In3GaSe4, free-standing 2D crystal, +4% in-plane biaxial strain; revPBE+D3 (remark: doubtful); CBM depth below vacuum 4.34 eV
Tl2O, free-standing 2D crystal; LDA; CBM depth below vacuum 4.28 eV
Pt3TeSSe4, sheet, +1.6% uniaxial strain along a shortest lattice vector; SCAN (remark: doubtful); CBM depth below vacuum 4.57 eV
ZrSSe, free-standing 2D crystal, +3% in-plane biaxial strain; WC (remark: doubtful); CBM depth below vacuum 5.02 eV
Al2BN3, sheet, +2% biaxial strain in its plane; PBE; CBM depth below vacuum 2.26 eV
BiSbSe3, free-standing 2D crystal; WC; CBM depth below vacuum 5.03 eV
Ga4SeS3, sheet, +0.8% uniaxial strain in its plane, at right angles to a shortest lattice vector; LDA (remark: doubtful); CBM depth below vacuum 4.07 eV
Cu2WS4, free-standing 2D crystal; PBE; CBM depth below vacuum 3.90 eV
Sn2ZrS6, free-standing 2D crystal; HSE06; CBM depth below vacuum 5.70 eV
GeSe, sheet; rev-vdW-DF2; CBM depth below vacuum 3.58 eV
RbF, free-standing 2D crystal; r²SCAN; CBM depth below vacuum 0.37 eV
HfZrSe6, free-standing 2D crystal, +3% in-plane biaxial strain; PBE (remark: doubtful); CBM depth below vacuum 4.73 eV